Calculations on ScSeF (C2/m) (on the lattice of InSeF) with HSE06+D3(BJ) yield a calculated band-gap energy of 2.94 eV.
Measurements on unstrained As2Se3 (amorphous) find an optical gap of 1.76 eV (298 K, Tauc gap). With PBE0, we obtain for As2Se3 (C2/m) (-1.5% uniaxial strain along [010], other dimensions held) a calculated band-gap energy of 1.66 eV.